DFT results

At the r2SCAN + Landauer transport level, sulfur incorporated on nickel sites at the Σ9 symmetric tilt GB (plane (221), rotation axis [1-10]) in CsCl-type NiAl (boundary loaded with 4.06 solute atoms per nm²) (remark: this method missed its lab check on pure metals' clean boundaries; a lower structure may exist; the solute changed the boundary's structure; may not be converged) shows an additional specific resistance due to the solute of 0.42 fΩ m², a RA product of 1.54 fΩ m², a mean electron reflection probability of 62.0 % and a Landauer conductance per unit area of 0.4027 ×10¹⁵ S/m².
At the LAK + Landauer transport level, O at the symmetric Σ11 (332)[1-10] tilt GB in face-centered cubic Cu (interstitial segregant, 0.83 atoms/nm² of boundary) (remark: the same calculation in r2SCAN missed its lab check on pure metals' clean boundaries; may not be converged) shows an additional specific resistance due to the solute of 0.086 fΩ m², a RA product of 0.272 fΩ m², a mean electron reflection probability of 23.4 % and a Landauer conductance per unit area of 0.8585 ×10¹⁵ S/m².